Calculated properties

We ran r2SCAN on LiTiSbO5 (P-1) and found that its mean atomic volume is 11.9 Å³ per atom.
When hexagonal thorium silver silicide ThAgSi (No. 187) is calculated with r2SCAN, the mean atomic volume is 22.4 Å³ per atom.
When Li3Ni2CuSi2 (P-4m2) is calculated with r2SCAN, the mean atomic volume is 11.1 Å³ per atom.
When Cs2NiCdH6 (Fm-3m) is calculated with r2SCAN+rVV10, the mean atomic volume is 16.6 Å³ per atom.